1. VNbTi2N4 (Cmmm): DFT-r2SCAN volume 9.6 Å^3/atom
2. Ga2Au (Fm-3m): PET-MAD-S 1.6 (machine-learned potential) shear modulus (VRH average) 18.90 GPa, Young's modulus E in the Hill approximation 52.91 GPa, c11 102.2 GPa, c12 80.70 GPa, c44 27.59 GPa, Poisson's ratio (Voigt–Reuss–Hill average) 0.400